{"formula": "SnGeSi3", "sg": "Imm2", "xc": "r²SCAN", "hole eff. mass (directional harmonic avg.) [m_e]": 0.154}